Relaxed structures from a DFT study of Na on In's site in InAlP2 (P-4m2)

They can include metastable forms and reference structures, such as a clean host or a free molecule. Learned potentials proposed many of the starting structures, and made any amorphous part.

A periodic cell (Al12In11NaP24, charge -2), relaxed in r2SCAN:
48
Lattice="-4.0164 -8.0328 -5.6938 4.0164 -8.0328 5.6938 -8.0328 4.0164 5.6938" pbc="T T T"
Na -4.017 -8.033 -5.687
Al -2.038 -10.075 -2.821
Al -5.984 -5.99 -2.839
Al -2.031 -5.979 -2.82
P -1.989 -8.025 -1.557
P -1.982 -12.093 -1.549
P -6.031 -8.022 -1.547
P -6.042 -3.993 -1.522
P -1.983 -3.975 -1.529
In 0.001 -12.138 0.035
In -4.001 -8.02 -0.025
In -0.006 -8.032 0.013
In -8.105 -4.001 -0.032
In -4.008 -3.993 -0.004
In 0.007 -3.926 0.045
P -0.012 -10.065 1.511
P -4.002 -10.031 1.512
P -4.027 -6.017 1.549
P -0.023 -6.002 1.517
P 0.017 -14.029 1.647
P -8.057 -6.012 1.553
P -8.049 -2.004 1.559
P -4.004 -1.994 1.564
P 0.005 -2.031 1.653
Al -6.005 -10.083 2.82
Al -2.004 -10.047 2.831
Al 1.981 -10.016 2.829
Al 1.972 -6.065 2.829
Al -6.046 -6.034 2.84
Al -2.009 -6.029 2.843
Al -6.028 -1.995 2.84
Al -1.974 -2.029 2.867
P -5.998 -12.056 4.047
P 1.991 -8.043 4.043
P -6.038 -8.055 4.12
P -2.009 -8.041 4.13
P -6.031 -4.017 4.133
P -6.033 0.017 4.132
P -2.026 -4.038 4.167
In 0.075 -8.045 5.631
In -4.023 -8.044 5.673
In -4.029 -4.034 5.711
In 0.022 -4.039 5.685
In -4.022 0.01 5.69
P -4.018 -6.05 7.236
P 0.039 -6.056 7.219
P -4.028 -2.003 7.228
Al -1.968 -5.998 8.513

A periodic cell (Al12In11NaP24, atomic moments summing to 1 μB), relaxed in r2SCAN:
48
Lattice="-4.0164 -8.0328 -5.6938 4.0164 -8.0328 5.6938 -8.0328 4.0164 5.6938" pbc="T T T"
Na -4.024 -8.026 -5.677
Al -1.99 -10.051 -2.79
Al -6.046 -6.004 -2.8
Al -1.99 -6.003 -2.785
P -1.982 -12.083 -1.538
P -6.04 -8.021 -1.531
P -1.99 -8.028 -1.524
P -6.08 -3.996 -1.512
P -2.016 -3.988 -1.513
In -4.014 -8.019 -0.006
In -8.134 -4.005 0.009
In -4.044 -4.003 0.017
P 0 -10.076 1.533
P -3.985 -10.038 1.521
P -0.001 -5.995 1.532
P -8.056 -6.017 1.555
P -4.017 -6.02 1.556
P -8.058 -1.995 1.554
P -4.015 -1.998 1.567
P 0.004 -13.979 1.709
P 0.002 -2.074 1.706
Al -2.001 -10.055 2.844
Al -6.012 -10.039 2.783
Al -6.035 -6.024 2.835
Al -2 -6.018 2.843
Al -6.042 -2.003 2.838
Al -2.026 -2.013 2.898
P -5.994 -12.057 3.983
P 1.957 -8.045 3.974
P -6.014 -8.049 4.107
P -1.969 -8.039 4.118
P -6.031 -4.017 4.126
P -6.037 0.013 4.12
P -2.012 -4.035 4.163
In -8.002 -8.113 5.683
In -3.995 -8.055 5.651
In 0.075 -8.05 5.671
In -8.018 -4.018 5.706
In -4.03 -4.027 5.687
In 0.017 -4.028 5.689
In -4.038 0.022 5.683
In -8.024 0.078 5.696
P -4.017 -6.056 7.196
P 0.03 -6.045 7.22
P -4.013 -1.996 7.198
Al -6.012 -6.065 8.495
Al -2.001 -6.043 8.473
Al -6.009 -1.992 8.49

A periodic cell (Al12In11NaP24, charge +2), relaxed in r2SCAN with forces of up to 0.13 eV/Å left:
48
Lattice="-4.0164 -8.0328 -5.6938 4.0164 -8.0328 5.6938 -8.0328 4.0164 5.6938" pbc="T T T"
Al -2.15 -6.182 -3.003
Al -2.143 -9.983 -2.94
Al -6.109 -5.977 -2.769
P -2.049 -11.844 -1.569
P -2.047 -8.034 -1.593
P -2.011 -4.235 -1.555
P -5.845 -3.972 -1.553
P -6.075 -8.008 -1.534
Na -11.125 -4.193 -0.154
In -7.842 -4.143 -0.078
In -4.024 -11.856 -0.025
In -0.017 -7.968 -0.008
In -4.024 -7.88 -0.046
In -3.941 -3.941 0.081
In -0.002 -4.085 0.169
P -0.501 -14.122 1.164
P -8.156 -2.109 1.422
P -0.012 -10.01 1.548
P -3.916 -9.862 1.514
P -8.091 -6.072 1.515
P -0.109 -1.975 1.498
P -4.002 -5.967 1.604
P -4.071 -1.946 1.645
P 0.076 -6.105 1.727
Al -5.946 -10.069 2.661
Al -6.069 -6.107 2.819
Al -6.163 -2.142 2.819
Al -1.967 -9.995 2.888
Al -1.986 -6.001 2.914
Al -1.999 -1.994 2.881
Al 2.08 -5.895 3.108
P -5.384 -12.347 3.466
P -6.043 -8.148 4.096
P -6.087 -4.115 4.12
P -1.879 -7.997 4.223
P -2.047 -3.987 4.192
P -6.121 -0.219 4.205
P 2.415 -7.239 5.142
In -4.009 -8.13 5.59
In -8.09 -7.943 5.608
In -4.091 -4.002 5.673
In -4.058 -0.075 5.713
In 0.089 -7.965 5.846
P -4.126 -6.1 7.149
P -4.053 -2.077 7.312
P -0.229 -5.53 7.638
Al -6.071 -6.557 8.281
Al -2.304 -6.385 8.555

A periodic cell (Al12In11NaP24, charge +4), relaxed in r2SCAN with forces of up to 0.20 eV/Å left:
48
Lattice="-4.0164 -8.0328 -5.6938 4.0164 -8.0328 5.6938 -8.0328 4.0164 5.6938" pbc="T T T"
P -4.015 -6.85 -3.814
P -4.086 -8.974 -3.639
Al -1.952 -9.853 -2.768
Al -6.124 -6.125 -2.796
P -2.113 -11.988 -1.653
P -5.988 -4.076 -1.601
P -2.097 -4.08 -1.65
P -6.126 -8.021 -1.363
P -1.931 -7.995 -1.313
In -4.027 -4.066 0.023
In -4.037 -8 0.082
In -7.968 -4.043 0.05
In -8.117 -8.04 0.174
P -3.991 -10.057 1.542
P -4.048 -2.025 1.511
P -0.028 -10.149 1.582
P -8.032 -5.994 1.623
P -4.039 -6.012 1.603
P -0.029 -5.956 1.582
P -7.99 -2.028 1.561
Al -5.983 -10.017 2.818
Al -2.037 -10.066 2.874
Al -6.017 -5.998 2.907
Al -2.044 -5.984 2.872
Al -9.943 -2.148 2.881
Al -6.003 -2.045 2.862
Al -2.179 -1.888 2.919
P 1.635 -8.068 3.815
P -5.66 -12.079 3.912
P -5.963 -8.059 4.142
P -2.036 -8.031 4.093
P -1.975 -3.944 4.093
P -5.947 0.015 4.118
P -5.998 -4.011 4.202
In -8.068 -7.759 5.396
In -8.039 -0.361 5.363
In -3.98 -8.05 5.732
In -0.023 -8.076 5.679
In -3.964 -3.995 5.685
In -0.016 -4.001 5.689
In -7.935 -4.036 5.815
P 0.037 -6.056 7.154
P -3.963 -6.022 7.217
P -3.999 -2.046 7.301
Al -5.977 -6.104 8.443
Al -1.945 -6.068 8.45
Al -6.023 -1.958 8.488
Na -4.041 -4.01 10.707

A periodic cell (Al12In11NaP24, charge -1, atomic moments summing to 0.5 μB), relaxed in r2SCAN:
48
Lattice="-4.0164 -8.0328 -5.6938 4.0164 -8.0328 5.6938 -8.0328 4.0164 5.6938" pbc="T T T"
Na -4.008 -8.03 -5.657
Al -1.984 -10.054 -2.797
Al -6.045 -6.013 -2.818
Al -1.981 -5.992 -2.802
P -1.995 -12.093 -1.556
P -6.042 -8.026 -1.53
P -1.986 -8.02 -1.538
P -6.035 -4.001 -1.534
P -2.004 -3.968 -1.538
In -4.006 -8.021 -0.013
In -8.103 -4.004 -0.043
In -4.019 -4 0.003
P -0.01 -10.082 1.51
P -4.003 -10.036 1.51
P -8.047 -6.006 1.546
P -4.025 -6.017 1.547
P -0.012 -5.983 1.522
P -8.04 -2.005 1.545
P -4.017 -1.99 1.552
P 0.01 -13.979 1.706
P 0.001 -2.082 1.715
Al -6.004 -10.086 2.815
Al -2.01 -10.054 2.823
Al 1.991 -6.065 2.824
Al -6.04 -6.029 2.839
Al -2.011 -6.029 2.837
Al -6.031 -1.997 2.838
Al -2.033 -2.019 2.893
P -6.005 -12.055 4.054
P -6.022 -8.057 4.105
P -2.009 -8.046 4.116
P 2.003 -8.041 4.052
P -6.028 -4.014 4.13
P -6.023 0.023 4.119
P -2.021 -4.043 4.161
In 0.065 -8.049 5.615
In -8.02 -8.116 5.675
In -4.016 -8.04 5.667
In -8.021 -4.013 5.708
In -4.03 -4.03 5.706
In 0.015 -4.038 5.69
In -4.036 0.007 5.702
In -8.024 0.091 5.681
P 0.024 -6.065 7.206
P -4.017 -6.047 7.225
P -4.022 -2.005 7.227
Al -6.043 -5.993 8.512
Al -1.978 -5.991 8.506

A periodic cell (Al12In11NaP24, charge +1, atomic moments summing to 0.5 μB), relaxed in r2SCAN:
48
Lattice="-4.0164 -8.0328 -5.6938 4.0164 -8.0328 5.6938 -8.0328 4.0164 5.6938" pbc="T T T"
Al -2.031 -10.053 -2.784
Al -2.068 -6.018 -2.813
Al -6 -5.919 -2.682
P -2.021 -12.103 -1.536
P -6.052 -7.966 -1.487
P -1.992 -8.017 -1.542
P -2.008 -3.994 -1.53
P -5.907 -3.896 -1.457
In -0.017 -12.152 0.011
In -4.018 -11.942 -0.006
In -0.009 -8.036 0.012
In -3.986 -7.893 -0.027
In -7.928 -4.077 0.016
In -0.053 -3.967 0.068
In -3.934 -3.935 0.102
P -0.025 -10.079 1.526
P -3.944 -9.901 1.474
P -8.116 -2.053 1.528
P -0.068 -14.111 1.632
P -8.074 -6.068 1.565
P -4.026 -5.966 1.601
P -0.018 -6.023 1.571
P -0.01 -1.973 1.65
P -4.035 -1.906 1.652
Al -5.959 -10.063 2.663
Al -1.994 -9.996 2.837
Al 1.946 -10.029 2.851
Al -6.062 -6.096 2.854
Al 1.985 -6.08 2.856
Al -2.006 -5.976 2.866
Al -6.12 -2.092 2.852
Al -1.997 -1.928 2.918
P -5.412 -12.297 3.543
P -6.057 -8.157 4.1
P 2.165 -8.045 4.138
P -6.054 -4.091 4.134
P -2.017 -7.986 4.152
P -2.017 -3.976 4.16
P -6.097 -0.144 4.208
Na -7.488 -12.08 5.444
In 0.097 -8.302 5.456
In -4.063 -8.114 5.647
In -4.04 -4.037 5.671
In -4.046 -0.035 5.716
P -4.152 -6.096 7.156
P -4.036 -2.06 7.237
P -0.191 -5.489 7.753
Al -2.282 -6.334 8.507

A periodic cell (Al12In11NaP24, charge +3, atomic moments summing to 0.5 μB), relaxed in r2SCAN with forces of up to 0.16 eV/Å left:
48
Lattice="-4.0164 -8.0328 -5.6938 4.0164 -8.0328 5.6938 -8.0328 4.0164 5.6938" pbc="T T T"
Al -2.149 -6.165 -3.019
Al -6.09 -5.949 -2.773
P -2.068 -11.879 -1.575
P -2.048 -8.003 -1.595
P -2.051 -4.215 -1.584
P -5.849 -3.953 -1.552
P -6.069 -7.98 -1.537
In -7.842 -4.114 -0.089
In -4.033 -11.851 -0.007
In -4.023 -7.887 -0.036
Na -11.061 -4.308 -0.041
In -0.028 -4.168 0.03
In -3.956 -3.945 0.081
P -0.459 -14.114 1.181
P -8.158 -2.1 1.418
P -0.01 -9.997 1.528
P -3.903 -9.86 1.519
P -8.064 -6.058 1.495
P -3.976 -5.964 1.595
P -0.119 -2.186 1.633
P -4.087 -1.934 1.621
P 0.097 -6.094 1.707
Al -5.939 -10.054 2.657
Al -6.04 -6.095 2.807
Al -10.065 -5.944 2.799
Al -6.165 -2.139 2.804
Al -1.946 -9.978 2.886
Al -1.965 -5.984 2.901
Al -2.102 -1.973 2.93
Al 2.117 -5.924 3.088
P -5.401 -12.34 3.466
P -6.039 -8.131 4.082
P -6.08 -4.106 4.105
P -1.856 -7.972 4.213
P -2.042 -3.982 4.198
P -6.091 -0.202 4.171
P 2.478 -7.309 5.198
In -3.998 -8.134 5.569
In -8.078 -7.938 5.592
In -8.038 -3.953 5.671
In -4.097 -4.004 5.67
In -4.054 -0.071 5.712
In 0.094 -7.936 5.858
P -4.12 -6.106 7.128
P -4.045 -2.075 7.302
P -0.219 -5.516 7.652
Al -6.068 -6.552 8.238
Al -2.305 -6.366 8.533

A periodic cell (Al24In23NaP48, charge -2), relaxed in r2SCAN:
96
Lattice="0 8.0328 11.3876 8.0328 -12.0491 0 8.0328 12.0491 0" pbc="T T T"
In 8.038 -8.086 0.048
In 4.004 -4.002 0.005
In 8.039 -4.014 0.02
In 12.071 -4.002 0.004
In 8.038 4.012 0.001
Na 8.04 12.049 0.018
In 8.038 8.089 0.054
P 8.037 1.993 1.542
P 4.022 6.021 1.543
P 8.038 6.01 1.546
P 12.053 6.02 1.542
P 8.04 -9.998 1.631
P 8.038 -6.017 1.556
P 4 -1.996 1.555
P 8.036 -1.998 1.562
P 12.071 -1.996 1.554
P 4.004 1.994 1.551
P 12.072 1.993 1.55
P 8.035 10.001 1.641
Al 6.009 -2.006 2.842
Al 10.061 -2.005 2.842
Al 6.019 1.999 2.827
Al 10.054 2 2.825
Al 6.031 6.015 2.848
Al 10.043 6.015 2.847
Al 6.026 -6.021 2.853
Al 10.048 -6.02 2.854
Al 1.974 2.041 2.854
Al 14.102 2.04 2.85
Al 6.063 10.01 2.863
Al 10.006 10.011 2.863
P 6.028 -4.01 4.148
P 10.049 -4.009 4.148
P 2.009 0.006 4.135
P 6.028 0.004 4.141
P 10.049 0.006 4.138
P 14.066 0.007 4.131
P 6.038 3.998 4.134
P 10.04 3.999 4.134
P 2.04 4.036 4.169
P 14.042 4.035 4.169
P 6.005 8.002 4.171
P 10.07 8.003 4.17
In 8.038 -4.02 5.707
In 3.997 0.005 5.679
In 8.039 -0.008 5.692
In 12.079 0.006 5.677
In 0.007 4.025 5.691
In 4.044 4.02 5.7
In 8.039 4.015 5.696
In 12.035 4.02 5.699
In 4.014 8.016 5.725
In 8.037 8.028 5.688
In 12.061 8.015 5.723
In 8.037 12.048 5.684
P 8.036 -6.035 7.244
P 8.035 -2.002 7.239
P 4.027 2.004 7.248
P 8.037 2.008 7.249
P 12.047 2.005 7.245
P 12.035 5.999 7.248
P 8.036 10.039 7.244
P 4.031 10.062 7.221
P 12.041 10.059 7.221
P 8.036 14.053 7.246
P 4.037 5.998 7.25
P 8.038 6.021 7.253
Al 6.005 -2.047 8.536
Al 10.064 -2.043 8.534
Al 2.028 6.053 8.543
Al 14.043 6.052 8.544
Al 6.022 10.033 8.538
Al 10.047 10.032 8.537
Al 6.027 14.068 8.549
Al 10.044 14.069 8.549
Al 6.028 1.996 8.558
Al 10.044 1.996 8.556
Al 6.029 6.029 8.554
Al 10.043 6.029 8.555
P 2.031 8.032 9.75
P 6.044 -0.016 9.835
P 10.031 -0.014 9.836
P 1.998 4.024 9.841
P 6.034 4.014 9.849
P 10.043 4.013 9.847
P 14.078 4.023 9.842
P 6.025 8.035 9.849
P 10.049 8.035 9.849
P 14.048 8.029 9.753
P 6.029 12.047 9.835
P 10.047 12.047 9.833
In 3.944 8.032 11.34
In 12.129 8.031 11.34
In 8.036 8.027 11.374
In 4.006 12.033 11.386
In 12.068 12.031 11.386

A periodic cell (Al24In23NaP48, atomic moments summing to 1 μB), relaxed in r2SCAN:
96
Lattice="0 8.0328 11.3876 8.0328 -12.0491 0 8.0328 12.0491 0" pbc="T T T"
In 8.055 -8.079 0.004
In 4.012 -4.008 0.005
In 8.036 -4.026 0.01
In 12.058 -4.022 0.006
In 12.054 -0.009 0.027
Na 15.961 0.001 0.003
In 4.015 4.005 0.001
In 8.033 4.021 -0.001
In 12.053 4.016 -0.001
In 8.05 8.077 0.017
P 4.008 -1.994 1.541
P 4.014 1.99 1.537
P 8.038 2.005 1.546
P 8.036 6.033 1.55
P 12.052 6.023 1.548
P 8.039 -6.047 1.551
P 8.037 -2.011 1.553
P 12.059 -2.02 1.565
P 12.058 2.01 1.557
P 4.021 6.016 1.55
P 8.028 -9.965 1.686
P 8.022 9.971 1.683
Al 6.024 -6.027 2.845
Al 6.013 -2.003 2.833
Al 6.019 1.996 2.828
Al 10.042 2.001 2.842
Al 6.025 6.016 2.848
Al 10.044 6.018 2.846
Al 10.049 -6.027 2.85
Al 10.043 -2.011 2.852
Al 2.031 2.011 2.873
Al 14.049 2.019 2.889
Al 6.019 10.018 2.898
Al 10.051 10.031 2.872
P 6.028 -4.014 4.131
P 10.046 -4.019 4.147
P 6.03 -0.001 4.136
P 10.052 0.002 4.14
P 6.038 3.999 4.131
P 10.04 4.008 4.141
P 2.02 -0.005 4.16
P 14.057 0 4.161
P 2.035 4.027 4.158
P 14.051 4.036 4.169
P 6.015 8 4.171
P 10.053 8.011 4.158
In 8.032 -4.015 5.688
In 4.028 0.016 5.695
In 8.04 0.011 5.681
In 12.055 0.01 5.701
In 0.016 4.011 5.686
In 4.046 4.01 5.699
In 8.036 4.011 5.696
In 12.039 4.002 5.702
In 4.011 8.025 5.721
In 8.038 8.022 5.697
In 12.064 8.026 5.693
In 8.04 12.049 5.699
P 8.058 -6.032 7.224
P 8.056 -1.997 7.221
P 4.045 6.006 7.242
P 12.049 6.02 7.247
P 8.046 10.034 7.245
P 12.048 10.041 7.232
P 4.04 10.053 7.233
P 8.038 14.058 7.248
P 4.024 2.008 7.259
P 8.036 2.007 7.25
P 12.049 2.01 7.262
P 8.047 6.017 7.252
Al 6.046 -1.956 8.487
Al 10.068 -2.041 8.525
Al 14.083 5.962 8.492
Al 2.034 6.051 8.531
Al 6.034 10.031 8.54
Al 10.046 10.04 8.546
Al 6.032 14.048 8.546
Al 10.04 14.065 8.55
Al 6.03 2.014 8.55
Al 10.038 1.998 8.553
Al 6.037 6.03 8.551
Al 10.046 6.018 8.556
P 13.879 8.029 9.644
P 6.039 0.003 9.844
P 10.048 -0.021 9.827
P 2.01 4.029 9.832
P 6.03 4.018 9.847
P 10.047 4.008 9.847
P 14.073 4.001 9.847
P 1.965 8.031 9.756
P 6.005 8.033 9.846
P 10.045 8.031 9.845
P 6.029 12.041 9.838
P 10.044 12.049 9.839
In 3.922 8.031 11.328
In 8.019 8.029 11.38

A periodic cell (Al24In23NaP48, charge -1, atomic moments summing to 0.5 μB), relaxed in r2SCAN:
96
Lattice="0 8.0328 11.3876 8.0328 -12.0491 0 8.0328 12.0491 0" pbc="T T T"
In 4.009 -4.004 0.005
In 8.04 -4.023 0.011
In 12.065 -4.004 0.005
In 8.037 8.099 0.005
Na 8.041 12.046 0.053
P 8.039 -6.051 1.546
P 4.013 -1.993 1.548
P 12.059 -1.992 1.548
P 4.016 1.989 1.542
P 8.036 2 1.534
P 12.057 1.99 1.542
P 4.023 6.02 1.54
P 8.036 6.036 1.536
P 12.053 6.019 1.54
P 8.036 -2.004 1.558
P 8.04 -9.955 1.697
P 8.034 9.958 1.704
Al 6.023 -6.029 2.846
Al 10.051 -6.028 2.847
Al 6.016 -2.007 2.843
Al 10.054 -2.007 2.842
Al 6.025 2.001 2.826
Al 10.046 2.001 2.824
Al 6.028 6.022 2.84
Al 10.044 6.022 2.839
Al 2.028 2.024 2.879
Al 14.046 2.021 2.873
Al 6.011 10.025 2.886
Al 10.057 10.028 2.885
P 6.031 -4.017 4.139
P 10.047 -4.017 4.139
P 6.031 0.004 4.137
P 10.043 0.006 4.135
P 6.041 4.004 4.125
P 10.035 4.004 4.125
P 2.022 0.005 4.157
P 14.055 0.005 4.152
P 2.039 4.032 4.169
P 14.043 4.029 4.167
P 6.007 8.006 4.168
P 10.066 8.007 4.166
In 8.039 -4.021 5.699
In 4.021 0.004 5.696
In 8.038 -0.009 5.691
In 12.056 0.006 5.689
In 0.007 4.025 5.693
In 4.053 4.02 5.699
In 8.038 4.015 5.691
In 12.025 4.018 5.693
In 4.007 8.019 5.72
In 8.037 8.029 5.69
In 12.067 8.019 5.716
In 8.037 12.048 5.693
P 8.035 -6.031 7.24
P 8.036 -2.007 7.234
P 4.031 2.008 7.249
P 8.037 2.007 7.244
P 12.046 2.009 7.245
P 4.037 6.003 7.245
P 8.037 6.019 7.244
P 12.034 6.002 7.239
P 8.036 10.037 7.241
P 12.045 10.05 7.225
P 4.031 10.057 7.223
P 8.036 14.056 7.244
Al 6.011 -2.058 8.532
Al 10.062 -2.052 8.527
Al 10.042 2 8.55
Al 6.031 6.027 8.549
Al 10.04 6.029 8.547
Al 2.026 6.062 8.538
Al 14.042 6.06 8.536
Al 6.025 10.035 8.536
Al 10.046 10.033 8.535
Al 6.026 14.068 8.544
Al 10.046 14.069 8.544
Al 6.032 1.999 8.554
P 6.033 -0.024 9.826
P 10.046 -0.02 9.824
P 2.009 4.033 9.832
P 6.033 4.013 9.847
P 10.044 4.014 9.843
P 14.066 4.031 9.833
P 2.017 8.034 9.767
P 6.03 8.034 9.839
P 10.046 8.033 9.84
P 14.062 8.026 9.772
P 10.051 12.049 9.828
P 6.027 12.05 9.831
In 3.957 8.03 11.328
In 12.117 8.03 11.328
In 8.041 -0.065 11.38
In 8.036 8.026 11.369
In 4.013 12.034 11.386
In 12.063 12.034 11.385
In 8.039 12.053 11.377

A periodic cell (Al24In23NaP48, charge +1, atomic moments summing to 0.5 μB), relaxed in r2SCAN:
96
Lattice="0 8.0328 11.3876 8.0328 -12.0491 0 8.0328 12.0491 0" pbc="T T T"
In 8.046 -8.103 0.037
In 4 -3.992 0.033
In 8.027 -3.996 0.034
In 12.02 -3.973 0.023
In 4.162 0.024 0.014
In 12.073 4.031 0.023
In 8.04 4.069 0.018
In 8.168 0.057 0.08
In 7.931 8.092 0.056
P 8.054 -10.121 1.555
P 8.031 -6.032 1.555
P 4.006 -1.97 1.562
P 8.035 -1.98 1.584
P 12.045 -1.966 1.565
P 3.992 2.037 1.554
P 12.056 2.019 1.551
P 8.047 2.08 1.595
P 4.001 6.047 1.555
P 12.039 6.049 1.566
P 8.008 6.065 1.597
P 8.025 10.027 1.69
Al 10.034 -5.972 2.844
Al 1.961 2.035 2.843
Al 6.019 2.02 2.845
Al 14.092 2.029 2.808
Al 6.019 -5.998 2.856
Al 6.019 -1.971 2.87
Al 10.049 -1.963 2.867
Al 10.061 2.056 2.866
Al 5.988 6.069 2.862
Al 10.037 6.075 2.869
Al 5.984 10.08 2.897
Al 10.056 10.105 2.908
P 14.078 0.054 4.14
P 14.015 4.028 4.12
P 6.016 -3.985 4.15
P 10.039 -3.982 4.158
P 6.025 0.039 4.173
P 10.039 0.049 4.156
P 2.032 0.064 4.189
P 1.959 4.07 4.153
P 6.042 4.054 4.165
P 10.024 4.064 4.16
P 6.015 8.044 4.188
P 10.044 8.074 4.17
In 3.981 3.782 5.531
In 8.026 -3.982 5.697
In 4.028 0.038 5.741
In 8.044 0.021 5.716
In 12.077 0.145 5.651
In 8.047 4.043 5.745
In 15.989 3.997 5.675
In 12.032 4.073 5.702
In 8.037 8.064 5.721
In 12.052 8.083 5.724
In 4.002 8.156 5.703
In 8.034 12.066 5.704
P 7.871 -6.037 7.188
P 11.97 6.062 7.245
P 4.133 10.196 7.174
P 8.062 -1.997 7.259
P 8.029 2.026 7.27
P 4.006 2.077 7.336
P 12.035 2.08 7.267
P 7.966 6.061 7.277
P 8.077 10.07 7.258
P 12.082 10.088 7.275
P 8.009 14.073 7.255
P 3.811 6.57 7.762
Al 10.156 -1.955 8.389
Al 1.706 5.777 8.535
Al 6.05 -2.038 8.594
Al 6.053 2.042 8.6
Al 10.034 2.006 8.569
Al 9.991 6.053 8.571
Al 13.946 6.114 8.567
Al 10.072 10.044 8.567
Al 6.088 10.123 8.555
Al 9.979 14.031 8.58
Al 6.004 14.114 8.56
Al 6.044 6.136 8.694
P 2.647 7.83 9.261
P 10.05 -0.045 9.836
P 14.012 4.075 9.843
P 6.045 0.014 9.855
P 10.015 4.026 9.853
P 6.006 4.068 9.873
P 10.115 8.049 9.868
P 14.2 8.038 9.854
P 6.186 8.153 9.914
P 10.053 12.043 9.866
P 6.039 12.114 9.857
P 9.965 15.983 9.931
Na 0.51 7.965 11.126
In 12.195 8.06 11.357
In 4.021 12.076 11.386

A periodic cell (Al12In11NaP24, charge +1, net moment 1 μB), relaxed in HSE06:
48
Lattice="-4.0164 -8.0328 -5.6938 4.0164 -8.0328 5.6938 -8.0328 4.0164 5.6938" pbc="T T T"
Al -2.029 -10.063 -2.776
Al -2.075 -6.01 -2.808
Al -5.996 -5.913 -2.681
P -1.988 -8.017 -1.552
P -2.014 -12.117 -1.529
P -6.05 -7.967 -1.495
P -2.003 -3.982 -1.53
P -5.908 -3.895 -1.45
In -0.023 -12.165 0.022
In -4.02 -11.945 -0.01
In -0.014 -8.036 0.018
In -3.984 -7.896 -0.033
In -7.925 -4.075 0.025
In -0.051 -3.956 0.061
In -3.928 -3.936 0.101
P -0.025 -10.086 1.514
P -3.945 -9.906 1.469
P -8.125 -2.052 1.533
P -0.069 -14.129 1.632
P -8.073 -6.064 1.572
P -4.022 -5.967 1.596
P -0.02 -6.009 1.552
P -4.032 -1.9 1.646
P -0.001 -1.97 1.652
Al -5.959 -10.058 2.665
Al -1.992 -10 2.833
Al -6.117 -2.093 2.846
Al 1.937 -10.018 2.853
Al -6.055 -6.094 2.856
Al 1.971 -6.088 2.856
Al -2 -5.975 2.863
Al -1.992 -1.932 2.911
P -5.398 -12.288 3.55
P -6.072 -8.154 4.107
P 2.178 -8.043 4.142
P -6.057 -4.088 4.142
P -2.033 -7.991 4.151
P -2.024 -3.977 4.164
P -6.088 -0.145 4.208
Na -7.494 -12.082 5.442
In 0.095 -8.333 5.42
In -4.074 -8.113 5.651
In -4.043 -4.039 5.681
In -4.041 -0.03 5.72
P -4.158 -6.095 7.165
P -4.043 -2.055 7.243
P -0.186 -5.478 7.756
Al -2.275 -6.327 8.509

A periodic cell (Al12In11NaP24, net moment 2 μB), relaxed in HSE06:
48
Lattice="-4.0164 -8.0328 -5.6938 4.0164 -8.0328 5.6938 -8.0328 4.0164 5.6938" pbc="T T T"
Al -6.046 -6.013 -2.778
P -1.99 -12.073 -1.553
P -6.019 -8.036 -1.525
P -1.983 -8.041 -1.531
P -6.056 -4.004 -1.501
P -1.989 -4.002 -1.506
In -3.995 -12.06 -0.001
In -8.036 -8.018 0.001
In -3.996 -8.025 -0.001
In -8.151 -4.015 -0.038
In -4.025 -4.012 0.012
P 0.004 -10.095 1.514
P -3.974 -10.04 1.518
P -8.038 -6.011 1.543
P -0.002 -5.998 1.515
P -8.023 -2.017 1.538
P -3.999 -6.023 1.551
P -3.995 -2.023 1.581
P 0.002 -1.997 1.649
P 0.022 -13.916 1.739
Al -5.974 -10.1 2.824
Al -1.995 -10.075 2.844
Al -6.024 -6.028 2.828
Al -10.031 -6.029 2.859
Al -1.992 -6.021 2.853
Al -9.969 -2.003 2.908
Al -6.026 -2.005 2.851
Al -1.984 -2.029 2.895
P 1.73 -8.049 3.869
P -6.1 -12.049 4.094
P -5.995 -8.058 4.099
P -1.986 -8.051 4.125
P -6.016 -4.025 4.134
P -6.015 0.018 4.127
P -2.009 -4.042 4.177
In -7.995 -8.107 5.633
In -4.006 -8.052 5.675
In -0.009 -8.056 5.738
Na 3.818 -7.949 5.663
In -8.009 -4.024 5.695
In -4.025 -4.031 5.699
In -7.995 0.107 5.707
P -3.985 -6.048 7.219
P 0.035 -6.035 7.233
P -3.98 -2.006 7.215
Al -6.001 -1.947 8.449
Al -6.001 -6.121 8.461
Al -1.973 -5.983 8.539

A periodic cell (Al12In11NaP24, charge -1, net moment 1 μB), relaxed in HSE06:
48
Lattice="-4.0164 -8.0328 -5.6938 4.0164 -8.0328 5.6938 -8.0328 4.0164 5.6938" pbc="T T T"
Na -4.013 -8.032 -5.661
Al -1.977 -10.062 -2.795
Al -6.047 -6.004 -2.813
Al -1.974 -5.989 -2.797
P -1.997 -12.104 -1.556
P -6.038 -8.025 -1.534
P -1.984 -8.023 -1.544
P -6.03 -3.994 -1.522
P -1.996 -3.961 -1.539
In -4.004 -8.018 -0.018
In 0.008 -8.029 0.017
In -8.103 -4.002 -0.048
In -4.009 -4 0.001
P -0.014 -10.089 1.501
P -3.999 -10.029 1.502
P -8.042 -6.004 1.541
P -4.026 -6.018 1.543
P -0.02 -5.974 1.51
P -8.04 -2.006 1.54
P -4.019 -1.988 1.544
P 0.013 -13.981 1.713
P 0.003 -2.08 1.722
Al -5.998 -10.091 2.815
Al -2.009 -10.052 2.825
Al 1.984 -10.005 2.815
Al 1.983 -6.074 2.817
Al -6.038 -6.03 2.843
Al -2.013 -6.03 2.839
Al -6.031 -1.996 2.837
Al -2.038 -2.022 2.893
P -6.01 -12.056 4.057
P -6.029 -8.061 4.11
P -2.019 -8.045 4.125
P 2.004 -8.042 4.053
P -6.029 -4.013 4.135
P -6.022 0.026 4.122
P -2.024 -4.043 4.168
In 0.062 -8.05 5.607
In -8.027 -8.122 5.673
In -4.024 -8.034 5.673
In -4.032 -4.032 5.711
In 0.015 -4.037 5.692
In -4.034 0.004 5.704
In -8.023 0.094 5.68
P 0.03 -6.07 7.197
P -4.016 -6.045 7.235
P -4.021 -2.008 7.23
Al -1.969 -5.988 8.504
